## amorphous HfO<sub>2</sub> surface bearing 6.7 OH groups per nm², B2H6 adsorbed, supercell area of 1.19 nm²
r2SCAN+rVV10 results
remark: one patch of a glass that a learned potential made
d(H_ads–Hf_surf), shortest: 2.84 Å
net QTAIM (Bader) charge of the adsorbed species: -0.01 e